Computed values

crystal; case; method; remark; result
N on O's site in amorphous InGaZnO4 of low density (5.53 g/cm³); at an O site originally bonded to Ga at 1.83 Å, Zn at 1.98 Å, In at 2.16 Å, Zn at 2.49 Å, Fermi level at the conduction band minimum, against ½N2 and ½O2; HSE06 (relaxed in HSE06); "a learned potential made the glass; not checked against measurements, and a related check on crystals missed; one site in one model"; "E^f (q = +1) 6.05 eV; E^f (q = 0) 4.55 eV; E^f (q = -1) 3.77 eV"
Ru(10-11) with adsorbed cyclo-C(CH2CH)CH(O)CHCHCHCH; -; RPBE//rev-vdW-DF2; the same calculation in rev-vdW-DF2 missed its lab check; formation energy relative to CH4(g), H2O(g) and H2(g) 9.61 eV